Simulation summary

| crystal | space group | system | theory | remark | result |
|---|---|---|---|---|---|
| Fe2CoNi | P4/mmm | -0.5% biaxial strain in the (100) plane | MEAM (force field) | - | E_strain 0.118 meV atom⁻¹; mean in-plane stress σ∥ (positive = tensile) -0.320 GPa |
| orthorhombic InGaAsSb | Pmm2 | (001)-plane biaxial strain: +1.5% | DFT (PBEsol) | doubtful: the k-mesh, or the interpolation on it, may be too coarse; without LO-TO splitting | maximum zone-center phonon frequency (no LO-TO splitting) 219 1/cm |
| TiZrTe4 | P2/m | at 4 GPa | DFT-LDA | - | DOS near EF (about ±0.2 eV) 0.387 states/eV per atom |
| cubic BaSrFeBiSe6 | F-43m | pressure: 1.5 GPa | r2SCAN meta-GGA | - | DOS near EF (about ±0.2 eV) 0.518 states/eV per atom; spin polarization near EF 29.02 %; largest atomic spin magnetic moment 3.202 μB |
| BaCo9As3P2 | P63/mmc | - | DFT (PBE) | - | formation energy -0.40 eV atom⁻¹ |
| monoclinic Cu4Al3 | C2/m | (001)-plane biaxial strain: -2% | DFT (PBEsol) | - | DOS near EF (about ±0.2 eV) 0.253 states/eV per atom; E_strain 6.192 meV atom⁻¹; mean in-plane stress σ∥ (positive = tensile) -4.222 GPa |
| tetragonal Ba2InGaO4F2 | I4/mmm | - | DFT (PBE) | doubtful | harmonic average of the effective mass of holes over crystal directions 1.022 m_0 |
| trigonal LiBSe2 | P3m1 | (0001)-plane biaxial strain: +1.5% | revPBE+D3(BJ) | - | V/N 17.7 Å³/atom |
| tetragonal Rb2SnPbI6 | P4/mmm | - | DFT (PBE) | doubtful: it includes the strain energy of another functional's geometry | formation energy -1.04 eV atom⁻¹ |
| tetragonal GeBi2S2Te2 | I-4m2 | pressure: 4 GPa | DFT-LDA | - | V/N 26.8 Å³/atom |
| trigonal Re2S3Te | P3m1 | - | rVV10 | - | calculated E_gap 0.00 eV |
| Co2CuAg | P3m1 | - | EAM (force field) | - | stiffness matrix element C44 34.06 GPa; Poisson's ratio from the Hill-averaged bulk and shear moduli 0.366; polycrystalline longitudinal sound velocity 4.551 km s⁻¹; S-wave velocity of the polycrystalline material 2.095 km s⁻¹; ΘD (elastic) 298.6 K |